Simulation summary

At the GGA-PBE level, trigonal CGa2O (P3m1, trigonal) (under an applied pressure of 7.5 GPa) shows a calculated energy band gap of 0.0 eV. At the GLLB-SC level, tetragonal Al2O6PbTi (I-42m, tetragonal) (under an applied pressure of 15 GPa) shows a calculated energy band gap of 1.4 eV. According to GGA-PBE, C15 LaNi2 (-3% (001) biaxial strain) has a calculated energy band gap of 0.0 eV. Experiment gives unstrained LaNi2 (phase not stated) a band gap of 0 eV (a metal, no gap). At the GGA-PBE level, monoclinic As4CdMg4Zn (Pm, monoclinic) (-1.5% (100) biaxial strain) shows a calculated energy band gap of 0.3 eV. At the PBE+D3(BJ) level, rhombohedral AsIMg2 (R3m, rhombohedral) (+3% uniaxial deformation along [11-20], cell otherwise fixed) shows a calculated energy band gap of 0.7 eV. According to r²SCANh, orthorhombic O4TaV (Cmc21, orthorhombic) (remark: not the ground state) has a calculated energy band gap of 2.6 eV. According to HSE03, hexagonal AlB5N6 (P-62m, hexagonal) has a calculated energy band gap of 4.9 eV. According to LDA, tetragonal titanium oxydibromide (P4/mmm, tetragonal) has a calculated energy band gap of 0.5 eV.